Simulation summary

[r2SCAN+U] FrMgVF6 in Imma: energy above hull = 0.0 meV/atom, density = 4.87 g/cm³, formation energy with spin-orbit coupling = -3.443 eV/atom
[r2SCAN with spin–orbit coupling] C12H9ClN4Pt in C2/c: valence spin splitting = 0.00 meV, valence spin splitting coefficient α = 0.00 eV Å, conduction spin splitting = 0.00 meV, conduction spin splitting coefficient α = 0.00 eV Å
[r2SCAN+rVV10] Y4GeTe4 in C2/m: states at the Fermi level = 0.014 per eV per atom
[r²SCAN] Ce₃Au₆Sn₅ in Pmmn: magnetic moment = 0.08 μB per atom
[r2SCAN+rVV10] C₈H₁₄O₁₀ in P2₁/c: electrons per atom (filled shells, C 2p) = 2.4, band centre from the valence band top (filled shells, C 2p) = -4.74 eV, electrons per atom (filled shells, H 1s) = 0.5, band centre from the valence band top (filled shells, H 1s) = -5.58 eV, electrons per atom (filled shells, O 2p) = 4.7, band centre from the valence band top (filled shells, O 2p) = -3.36 eV
[r2SCAN+U] Ba₂MgMo₄(P₂O₇)₄ in P1: formation energy = -2.51 eV per atom
[r2SCAN+rVV10] C₈H₁₀N₄Se₂ in C2/c: electrons per atom (filled shells, Se 4p) = 3.9, band centre from the valence band top (filled shells, Se 4p) = -2.61 eV
[r2SCAN+U] Rb₃CaNi₂F₉ in P3̄m1: electron effective mass = 24.00 electron masses
[r2SCAN+U] Na2CoO3 in C2/m: mean Bader basin volume (Na) = 7.4 Å³, mean Bader basin volume (Co) = 7.1 Å³, mean Bader basin volume (O) = 12.8 Å³
[r2SCAN shifted to the HSE06 gap] CsIn₅S₈ in C2/m: computed onset above band gap = 0.35 eV, onset of direct absorption at 10 per μm = 2.94 eV, direct absorption at 589 nm = 0.00 per μm, efficiency of an ideal solar cell 0.5 μm thick by direct absorption = 8.5 %
[r2SCAN+rVV10 shifted to the HSE06 gap] Rb3ZnBr5 in Pnma: refractive index at long wavelengths = 1.71, electronic permittivity = 2.93, refractive index at 589 nm = 1.74, birefringence at long wavelengths = 0.017, birefringence at 589 nm = 0.017, Abbe number = 36; vs experiment: Rb3ZnBr5 (phase not stated): refractive index = 1.656 (at 589 nm)
[r²SCAN] La₂CoCuC in P4/mmm: unscreened plasma energy of free electrons = 2.83 eV, least unscreened plasma energy over polarisations = 2.60 eV, lowest plasmon = 12.58 eV, plasmonic quality −ε1/ε2 at 633 nm = 0.04, sunlight absorbed by an opaque piece = 46 %, daylight through a 10 nm film = 29 %
[r2SCAN+rVV10] C₄H₆N₂O₆ in P1̄: hole mass (at 7° from [01−1]) = 1.2 m_e, hole mass (at 21° from the normal to the bc plane) = 2.3 m_e, hole mass (at 19° from [011]) = 15 m_e
[r²SCAN] SnIr₃Te₅ in P2/m: states at the Fermi level per eV per atom of its element (Sn 5s) = 0.049, states at the Fermi level per eV per atom of its element (Sn 5p) = 0.10, states at the Fermi level per eV per atom of its element (Ir 5d) = 0.48, states at the Fermi level per eV per atom of its element (Te 5s) = 0.078, states at the Fermi level per eV per atom of its element (Te 5p) = 0.29
[r2SCAN+rVV10] C₁₆H₄₈Si₈ in P1̄: electron mass (at 2° from c) = 4.8 m_e, electron mass (at 15° from the normal to the bc plane) = 36 m_e
[r²SCAN] Pd₆PtAg₂ in C2/m: elastic constant (C11) = 232 GPa, elastic constant (C12) = 143 GPa, elastic constant (C13) = 120 GPa, elastic constant (C22) = 205 GPa, elastic constant (C23) = 150 GPa, elastic constant (C33) = 232 GPa
[r²SCAN] K₃CoH₆ in Pnma: nearest neighbours (Co–H) = 1.53 Å, nearest neighbours (K–H) = 2.49 Å
[r²SCAN] cryolite-type Na₃GaF₆: shear modulus = 28.9 GPa, Young's modulus = 73.9 GPa, Poisson ratio = 0.28, density = 3.48 g/cm³, hydrostatic bulk modulus = 54.7 GPa, universal anisotropy index = 0.30
[r²SCAN] Mn4ZnInC2 in P-6m2: interband ε2 (0.5 eV) = 45, interband ε2 (0.75 eV) = 71, interband ε2 (1 eV) = 34, interband ε2 (1.25 eV) = 31, interband ε2 (1.5 eV) = 25, interband ε2 (2 eV) = 21
[r²SCAN] CoPt₂Cu in Cmmm: sizes of spin moments (with spin-orbit coupling, Co) = 2.22 μB
[r2SCAN+rVV10] Cs3Tm2BiTe6 in C2/m: electron density of states mass = 1.2 m_e, effective density of conduction states at 300 K = 3.2e+19 per cm³, distance to the next conduction band = 0.24 eV, hole mass = 1.4 m_e, hole density of states mass = 3.8 m_e, effective density of valence states at 300 K = 1.8e+20 per cm³
[r2SCAN+rVV10] C₆H₅ClN₆ in Pc: electron effective mass = 3.80 electron masses
[r²SCAN] In₅Sb in P6̄2m: mean interband ε2 from 800 to 2500 nm = 78
[r2SCAN+rVV10] Ba₈Bi₄O₃ in I4/mmm: states at the Fermi level = 0.67 per eV per atom
[r²SCAN] NbMnRuSn in F4̄3m: states at the Fermi level = 0.53 per eV per atom
[r2SCAN+U] BaCaCrF7 in P21/c: electron mass (along a) = 6.9 m_e, electron mass (along b) = 14 m_e, electron mass (normal to the ab plane) = 20 m_e
[r²SCAN] Rh₂PtIn₃ in P3̄m1: plasma frequency = 4.98 eV, rms Fermi velocity = 5.81 ×10⁵ m/s, resistivity times mean free path = 13.1 ×10⁻¹⁶ Ω m², lowest plasma frequency = 4.78 eV, highest plasma frequency = 5.08 eV, resistivity times mean free path along best axis = 12.2 ×10⁻¹⁶ Ω m²
[r²SCAN] CaPtGa in Pnma: interband ε2 (0.5 eV) = 71, interband ε2 (0.75 eV) = 40, interband ε2 (1 eV) = 29, interband ε2 (1.25 eV) = 20, interband ε2 (1.5 eV) = 14, interband ε2 (2 eV) = 14
[r²SCAN] GdHg in Pm3̄m: nearest neighbours (Gd–Hg) = 3.23 Å
[r²SCAN] La₃NiRh₂InSn₂ in Amm2: electrons per atom (filled shells, La 5d) = 2.2, band centre from the Fermi level (filled shells, La 5d) = -2.31 eV, electrons per atom (filled shells, La 4f) = 0.2, band centre from the Fermi level (filled shells, La 4f) = -1.55 eV, electrons per atom (filled shells, Ni 3d) = 8.9, band centre from the Fermi level (filled shells, Ni 3d) = -1.67 eV
[r²SCAN] PdAuO₂ in C2/m: volume = 13.9 Å³ per atom
[r²SCAN] La₈PdCu₂ in C2/m: electrons per atom (filled shells, La 5d) = 2.3, band centre from the Fermi level (filled shells, La 5d) = -1.26 eV, electrons per atom (filled shells, La 4f) = 0.1, band centre from the Fermi level (filled shells, La 4f) = -1.12 eV, electrons per atom (filled shells, Pd 4d) = 9.2, band centre from the Fermi level (filled shells, Pd 4d) = -3.33 eV